First-principles data

InGaZnO4 (amorphous), Zn atom (bonded to 4 O; 3.64 Å from the defect) at interstitial H (charge -1; as a hydroxyl; nearest metals Zn at 2.3 Å, Zn at 2.5 Å, Zn at 2.6 Å, In at 2.7 Å and Ga at 3.3 Å) | DFT-r2SCAN (remark: not checked against measurements; a learned potential made the glass; it may ionize in a larger cell; metals trap two of the electrons, and in HSE06 such forms are almost never as stable as charge +1; without the cell's charged background, about 0.2 eV higher per unit of positive charge; with the core hole its sign may differ) | initial-state Zn 1s core-level shift (CLS) from the mean Zn binding energy in the defect-free film: -0.38 eV | Zn 1s binding energy shift in the initial-state approximation, relative to the same atom without the defect: -0.41 eV